Calculated properties

compound	functional	remark	energy change on moving the defect from bulk NiSi to the boundary (negative if energetically favourable) [eV]
diffusion of the interstitial B along the (110) twin boundary in MnP-type NiSi	PBEsol	not checked against measurements; the defect's lowest form includes an antisite, and might come apart; some host atoms leave their sites in the lowest form	-0.37